First-principles data

compound, space group, case, method, remark, result
In₄NAs₃, P3m1, -, TM, -, DOS near E_F (about ±0.2 eV) 0.092 states/eV per atom
Al₄RuTi, Amm2, -, r2SCAN, -, DOS near E_F (about ±0.2 eV) 0.423 states/eV per atom; Drude plasma energy ħω_p averaged over directions 4.085 eV; directionally averaged resistivity–mean free path product 14.78 10⁻¹⁶ Ω m²
In₃Ba₂Ge, R3̄m, -, AM05, -, DOS near E_F (about ±0.2 eV) 0.451 states/eV per atom
TiPdP, P-62m, -, r2SCAN+rVV10, -, DOS near E_F (about ±0.2 eV) 0.801 states/eV per atom
TaPd2, Immm, -2.25% uniaxial strain along [001], HSE06, -, DOS near E_F (about ±0.2 eV) 0.458 states/eV per atom; mean Fermi speed 6.222 10⁵ m/s; strain energy 6.700 meV per atom; uniaxial stress (tension positive) -6.230 GPa
ordered Ba₀.₅Ca₀.₅, Pm3̄m, -, SCAN, -, DOS near E_F (about ±0.2 eV) 1.676 states/eV per atom; mean Fermi speed 2.439 10⁵ m/s
PtRh₂Hf, P4/mmm, -, HSE06, -, DOS near E_F (about ±0.2 eV) 0.425 states/eV per atom; mean Fermi speed 6.199 10⁵ m/s; Voigt–Reuss–Hill shear modulus 144.8 GPa; VRH Young's modulus 364.2 GPa; C11 403.8 GPa; C12 167.4 GPa
AuGeP₂, I4̄2d, -, PBEsol, -, DOS near E_F (about ±0.2 eV) 0.480 states/eV per atom; Voigt–Reuss–Hill shear modulus 16.77 GPa; VRH Young's modulus 47.37 GPa; C11 102.4 GPa; C12 94.10 GPa; C13 77.36 GPa
YCaC₄, Cmmm, [001] axis strained uniaxially by +2%, r2SCAN+D3(BJ), -, DOS near E_F (about ±0.2 eV) 0.147 states/eV per atom; strain energy 2.914 meV per atom; uniaxial stress (tension positive) 3.080 GPa
CrTiC₂, R3m, constrained to the TiMoC₂ lattice, MGGAC, -, DOS near E_F (about ±0.2 eV) 0.096 states/eV per atom
HfTi2Ga3, P-3m1, -, PBEsol, -, DOS near E_F (about ±0.2 eV) 0.901 states/eV per atom; Voigt–Reuss–Hill shear modulus 26.63 GPa; VRH Young's modulus 74.26 GPa; C11 166.0 GPa; C12 129.7 GPa; C13 49.69 GPa
Au2SbTe, Amm2, -, LDA+SOC, -, DOS near E_F (about ±0.2 eV) 0.468 states/eV per atom; mean Fermi speed 6.824 10⁵ m/s
MgRuNi2C, P4/mmm, -, LDA, -, DOS near E_F (about ±0.2 eV) 0.325 states/eV per atom
Sc₂Si₃, Imm2, constrained to the Y₂Si₃ lattice, r2SCAN, -, DOS near E_F (about ±0.2 eV) 0.380 states/eV per atom; Drude plasma energy ħω_p averaged over directions 2.473 eV; directionally averaged resistivity–mean free path product 34.56 10⁻¹⁶ Ω m²
Pt₂TiSe₆, P3̄m1, -, GFN1-xTB (tight binding), doubtful: it relaxed to a cell whose proportions differ from the given one's by over 8%, DOS near E_F (about ±0.2 eV) 1.228 states/eV per atom
HgNiYGe₂, I4̄m2, under biaxial strain of +0.75% in the (001) plane, HISS, -, DOS near E_F (about ±0.2 eV) 0.177 states/eV per atom; strain energy 1.178 meV per atom; mean in-plane stress (negative in compression) 1.255 GPa